TlCaSeCl (R3m) / DFT-HSE06 / calculated band gap 3.1 eV